Computed values

Crystal; Symmetry; Case; Theory; Remark; Result
Ga dangling bond with two As and one O back-bond near the Al2O3/Ga-terminated GaAs(001) interface; -; 0.5 Å into the GaAs from interface 2, the lower cation-terminated (001) face of GaAs against Al2O3, total charge 0, reaction: Ga• + HF → Ga-F + H; r2SCAN; "one path at one site in one model; not checked against measurements"; reaction energy from separated reactants to separated products 0.36 eV
a-Si:H supercell of composition H12Si108 (hydrogen atomic fraction 10%); -; one Xe atom; r2SCAN on r2SCAN+rVV10 geometries; "not checked against measurements; a learned potential made the glass; in some cells what the saddle joins is unconfirmed, or the barrier is only a lower bound for its path, or another electronic state may be lower, or a lower path may be missing, or one of the path's saddles is unconfirmed, so the barrier may be too low"; "barrier to permeation (highest point of the easiest path through the glass, relative to the free gas, median over 5 cells) 6.58 eV; barrier to diffusion (highest point of the easiest path through the glass, relative to the lowest site, median over 5 cells) 5.89 eV"
SeZn; -; potassium incorporated on the zinc sublattice, in the growth that favours it most, with chemical potentials relative to the elements of -2.18 eV for K and -1.56 eV for Zn; r2SCAN with HSE06 band edges + a polaron self-interaction correction; "not converged with the cell's size; not checked against measurements"; formation energy with Fermi level at valence band top (charge 0) 2.38 eV
reaction Ni(dmap)* → Ni* + dmap* on Ni/Si-terminated NiSi(010) (axes b < a < c); -; dmap: 1-dimethylamino-2-propoxide; r2SCAN+rVV10//rev-vdW-DF2; this method puts whole depositions too far uphill; reaction energy (each species adsorbed separately) 0.21 eV
the reaction Si3H8* + I* → SiH3SiH2SiH2* + HI* on Si-terminated HfSi(210) (axes b < c < a); -; -; rev-vdW-DF2; "not checked against measurements; an adsorbate has partly split"; reaction energy (each species adsorbed separately) 1.05 eV
HfO2; Pca21; La on Hf's site, net spin 3 μB at charge +2 and 2 μB at charge +1; HISS; "the same atoms are lower as another defect; the spin is unsure; the carrier changes its orbital on the way; from an extrapolated curve; such barriers missed their lab check, and real ones can be far lower"; classical capture barrier from the configuration-coordinate curves (hole capture at charge +1) 0.06 eV
Cu; Fm-3m; random distribution of Nb on the Cu sublattice, 2.9 per 100 lattice sites, atoms at rest, averaged over directions; LDA + Kubo-Greenwood on PBEsol geometries; -; "residual resistivity 40.0 μΩ cm; residual resistivity per defect concentration 14 μΩ cm per % of sites"
hydroxylated (001) surface of anatase TiO2 with 4.7 terminal OH groups per nm²; -; "surface Ti atom (bonded to 5 O, and to O of the adsorbate; 1.6 Å below the adsorbate-free surface's top heavy atom; Ti-O 1.69 to 2.60 Å, Ti-adsorbate O 2.02 Å) beside the adsorbed product of the step OH* + MeSO3H → O3SMe* + H2O, coverage 0.78 per nm²"; HSE06 ΔSCF on r2SCAN+rVV10 geometries; "its lab check passed, but had no case like this; the real surface's full reconstruction is left out; the product may have lower forms; less sure for a transition metal in a compound"; core-level Ti 2p3/2 binding-energy shift (relative to the substrate's own line) -0.43 eV
Cl/Si(100)-(2×1) with Cl-Si-Si-Cl dimers; -; "etch step (*Ge)2(*GeCl)SiCl + Cl2(g) → (*Ge)(*GeCl)SiCl2 + *GeCl (Cl2 breaking the Si-Ge back bond; Ge in place of three of the site's Si neighbours), 1.18 nm² cell"; r2SCAN+rVV10; -; "zero-point correction to the adsorption energy before reaction 0.01 eV; zero-point correction to the reaction energy (from the separated reactants to the product) 0.04 eV"
inward diffusion of O at the Ni-terminated δ-Ni2Si(100) surface; -; axes b < a < c, 1.9 O atoms/nm², from its most stable site on the surface to that up to 2.15 Å deep; BEEF-vdW on rescaled rev-vdW-DF2 geometries; not checked against measurements; overall barrier (without zero-point energy) 2.67 eV
gas-phase dissociative ionization e⁻ + Zr(NHMe)(NMe2)3 → Zr(NHMe)(NMe2)2⁺ + NMe2 + 2 e⁻; -; -; B2GP-PLYP-D3(BJ)//ωB97X-D3(BJ); not checked against measurements; thermochemical threshold energy at 0 K 8.99 eV
AlNi; Pm-3m; atomic hydrogen adsorbed on the (110) surface, unreconstructed, with the step along [1-11], on the vicinal (5 4 -1) surface with terraces 10.5 Å wide, one H per 9.9 Å of step, with H in the terrace's middle, bonded to 1 Ni of the terrace; PBEsol; "not checked against measurements; on a coarse k-mesh; may be a saddle"; "energy above its best site in the terrace's middle (the lower of its 2 distinct values) 0.27 eV; energy above its best site in the terrace's middle (the higher of its 2 distinct values) 0.40 eV"
the reaction SiH4* → SiH3* + H* on Rh(111) precovered with 11.9 F per nm²; -; 1.01 nm² cell; r2SCAN+rVV10//rev-vdW-DF2; "the same calculation in rev-vdW-DF2 missed its lab check on clean surfaces' barriers; an adsorbed state may be short-lived; the slab's lower magnetic state isn't used; the top lies below the separated reactants or products"; reverse activation barrier from the separately adsorbed products -0.27 eV
the gas-phase dissociation Sb(tBu)Cl2 → Sb(tBu)Cl + Cl; -; -; B2GP-PLYP-D3(BJ)//ωB97X-D3(BJ); not checked against measurements; bond dissociation energy at 0 K 3.46 eV
amorphous In-Ga-Zn oxide (In:Ga:Zn = 2:1:1); -; "O atom (bonded to 2 In and 1 Ga; 3.52 Å from the defect) at an O vacancy (charge +2; the missing O was bonded to 2 Ga and 1 Zn; nearest metals Ga at 1.8 Å, Zn at 1.9 Å, Ga at 2.7 Å, Ga at 2.7 Å and Ga at 3.4 Å)"; HSE06 on r2SCAN geometries; "such values missed their lab check; a learned potential made the glass"; quadrupole coupling C_Q of ¹⁷O -4.18 MHz
2H-MoS2; -; cerium incorporated on the molybdenum sublattice; HSE06; not checked against measurements; "zero phonon line (hole capture at charge -2) 0.71 eV; relaxation energy (hole capture at charge -2) 0.02 eV; emission peak if radiative (hole capture at charge -2) 0.68 eV; emission width at 300 K (hole capture at charge -2) 0.08 eV"
hydroxylated hexagonal La2O3(0001), with 10.0 OH per nm²; -; "reaction O-H* + O-AlMeCl* → (O)2AlCl* + CH4 (later ligand exchange; following O-H* + AlMe2Cl → O-AlMeCl* + CH4; the grafted Al is bonded to one O and one OH of the surface), 1.20 nm² cell"; ωB97M-V//r2SCAN+rVV10; r2SCAN+rVV10 missed its lab check on barriers; "activation barrier 2.11 eV; reverse barrier (from the adsorbed products) 1.04 eV"
Pt; Fm-3m; open ledge with line direction [11-2] on the (111)-oriented surface, unreconstructed, one layer high; RPBE on rescaled PBEsol geometries; "not checked against measurements; fitted to a few narrow terraces"; step-step repulsion coefficient A (in an energy per length of A/w² for terraces of width w) 1431 meV Å
amorphous In-Ga-Zn oxide (In:Ga:Zn = 1:3:2); -; "O atom (bonded to 2 Ga; 3.43 Å from the defect) at an O vacancy (charge 0; the missing O was bonded to 2 In and 1 Ga; nearest metals In at 1.3 Å, In at 1.8 Å, Ga at 2.9 Å, Zn at 3.3 Å and Zn at 3.5 Å)"; HSE06 on r2SCAN geometries; "such values missed their lab check; a learned potential made the glass"; quadrupole coupling C_Q of ¹⁷O -5.03 MHz
AlRh; Pm-3m; vacancy-mediated migration of magnesium, on Rh's site, paired with a vacancy of Rh; RPBE on r2SCAN geometries; "not checked against measurements; an upper bound; activation energies built on it missed their lab check"; "migration barrier (in all three dimensions) 3.32 eV; top of the highest hop in which the guest moves (above the lowest guest-vacancy pair) 1.39 eV"
acetic acid adsorbed on GaAs(100)-(2×2), ending in As dimers with one H each; -; coverage 0.78 per nm², intact; r2SCAN+rVV10; -; "net Bader charge on the adsorbate -0.07 e; vacuum level shift on adsorption -0.30 eV"
[Zr(C2H3O2)(OH)2(H2O)5]⁺ in aqueous solution; -; "dodecahedral, singlet, ligand bound by 1 carboxyl O; ligand, in any protonation state: acetate"; B3LYP-D4/C-PCM with no outer waters; -; "O-H bond length of the most positive H 0.972 Å; zero-point energy 526.9 kJ/mol; coordination number of Zr 8"
substitutionally V-doped HfS2 (P-3m1, 4.17% of Hf sites, 6.2×10²⁰ cm⁻³); -; bulk layered crystal, periodic array of neutral dopants, at the undoped r2SCAN+rVV10 lattice, no spin-orbit coupling; TASK on r2SCAN+rVV10 geometries; not checked against measurements; "calculated mean energy of the second-lowest majority-spin impurity band in the gap (above the valence band edge) 0.66 eV; calculated bottom of the second-lowest majority-spin impurity band in the gap (above the valence band edge) 0.63 eV; calculated top of the second-lowest majority-spin impurity band in the gap (above the valence band edge) 0.67 eV; filling of the second-lowest majority-spin impurity band in the gap 0.0 %; share on V of the second-lowest majority-spin impurity band in the gap 81 %; share on V's neighbors of the second-lowest majority-spin impurity band in the gap 10 %"
SiTi; Pnma; freestanding [010]-oriented nanowire, 1.02 nm in diameter,, 20 atoms per repeat, as Ti10Si10; RPBE on rescaled r2SCAN geometries; this method missed its lab check on elements' work functions; work function 3.74 eV